DFT results

Sr2CaAlGe2 (Ibam) by r2SCAN => E_form -0.54 eV per atom